Simulation summary

We ran r²SCANh on double perovskite strontium aluminum niobate and found that its theoretical largest Eg near the Fermi energy is 4.374 eV and its theoretical energy gap between occupied and unoccupied states is 4.374 eV. We ran MACE-MPA-0 (machine-learned potential) on the (100) facet of tetragonal Ca6ZnGa (I4/mmm) (10.5 Å film) and found that its surface energy σ is 0.51 J/m2. When P_{O} in rutile tin(IV) oxide (P4_2/mnm) (3.12% P) is calculated with WC, the theoretical energy gap between occupied and unoccupied states is 0.000 eV. We ran r2SCAN on tetragonal Nb3Au2 (I4/mmm) and found that its density of electronic states g(E) within roughly 0.2 eV on either side of the Fermi level is 0.660 states/eV per atom. We ran LDA on Cd_{In} (site 1 of 5) in monoclinic In5Ga2P6As (Cm) (10% Cd) and found that its theoretical largest Eg near the Fermi energy is 0.434 eV and its theoretical energy gap between occupied and unoccupied states is 0.000 eV. We ran PET-OMat-S+D3(BJ) (machine-learned potential) on triclinic V2Se3SN6Cl4 (P1) and found that its volume per atom is 18.8 A^3/atom. We ran PET-OMat-S (machine-learned potential) on Rh_{Co}× in tetragonal ScRhCoSi2 (I-4m2) (25-atom cell, from the pure elements) and found that its E_form is -0.66 eV. When rhombohedral Ga7P3As4 (R3m) is calculated with PET-MAD-S 1.6 (machine-learned potential), the c44 is 38.93 GPa, the Poisson's ratio (Voigt–Reuss–Hill average) is 0.239 and the calculated Vickers hardness (empirical relation) is 6.612 GPa. When V_{P}× (site 3 of 3) in rhombohedral Ga8NP7 (R3) (32-atom cell) is calculated with r2SCAN, the average outward breathing displacement of the defect's nearest neighbours is -0.005 Å and the maximum atomic displacement in the host lattice is 0.782 Å. When N_{S} in monoclinic Na2BeS2 (C2/c) (1 in 12) is calculated with EV93, the net spin magnetization integrated over the cell is 1 μ_B and the maximum local spin moment is 0.501 μ_B. We ran r2SCAN on a (100)-cut slab of MnAu3 (about 8 Å thick) and found that its net spin moment is 1.16 μB per atom. When Mn substituting for Co in IrRhCoCu (P3m1) (1 in 9) is calculated with BEEF-vdW, the density of electronic states g(E) within roughly 0.4 eV on either side of the Fermi level is 1.001 states/eV per atom, the degree of spin polarisation around EF is 5.17 %, the net spin magnetization integrated over the cell is 25.16 μ_B and the maximum local spin moment is 2.340 μ_B. When Hf_{Y} (15-fold site) in hexagonal Y5As3 (P6_3/mcm) (1 in 20) is calculated with BLYP, the density of electronic states g(E) within roughly 0.4 eV on either side of the Fermi level is 0.703 states/eV per atom. When LaScC (Pmmn) is calculated with HSE06, the density of electronic states g(E) within roughly 0.4 eV on either side of the Fermi level is 0.588 states/eV per atom. When orthorhombic ordered Mg0.5Zn0.5O (Pmmn) is calculated with rigid-ion Morse (force field), the volume per atom is 9.3 A^3/atom. When rhombohedral SrCo4O8 (R-3m) is calculated with r2SCAN, the cell parameter a is 5.585 Å and the lattice parameter c is 17.54 Å.